{"compound": "V3CP", "space_group": "Pnma, #62", "method": "DFT-r2SCAN", "field gradient Vzz (C) [×10²¹ V/m²]": -0.80, "field gradient's asymmetry (C)": 0.35, "field gradient Vzz (P) [×10²¹ V/m²]": 1.74, "field gradient's asymmetry (P)": 0.44}
{"compound": "CaRhSn2", "space_group": "Cmcm, #63", "method": "DFT-r2SCAN", "field gradient Vzz (Ca) [×10²¹ V/m²]": -2.49, "field gradient's asymmetry (Ca)": 0.85, "quadrupole coupling size (Ca) [MHz]": 2.46, "highest NQR line (Ca) [MHz]": 0.486, "field gradient Vzz (Rh) [×10²¹ V/m²]": -4.23, "field gradient's asymmetry (Rh)": 0.72}
{"compound": "LaY5Mg4", "space_group": "P4/mmm, #123", "method": "DFT-r2SCAN", "field gradient Vzz (La) [×10²¹ V/m²]": -6.01, "field gradient's asymmetry (La)": 0.00, "quadrupole coupling size (La) [MHz]": 29.9, "highest NQR line (La) [MHz]": 6.41}
{"compound": "Ag7Se3S", "space_group": "Cm, #8", "method": "DFT-r2SCAN", "field gradient Vzz (S) [×10²¹ V/m²]": -2.24, "field gradient's asymmetry (S)": 0.68, "quadrupole coupling size (S) [MHz]": 3.76, "highest NQR line (S) [MHz]": 2.02}